CsGdS2 in R-3m | time-dependent LDA | TDDFT principal electron energy-loss peak position: 20.2 eV
PtReB in P$\bar{6}$m2 | time-dependent LDA | TDDFT principal electron energy-loss peak position: 29.8 eV
BaLiP in P4/nmm | time-dependent LDA | TDDFT principal electron energy-loss peak position: 22.0 eV